Calculated properties

crystal  theory  remark  change in enthalpy on reaction, ΔH, at 298 K [eV]
reaction MoO2Br2(g) + 5/2 Si2H6(g) → MoSi2(s) + SiBr2(g) + 2 SiO(g) + 15/2 H2(g)  ωB97M-V with measured sublimation enthalpies and rev-vdW-DF2's formation energy of the solid  this method missed its lab check  -0.85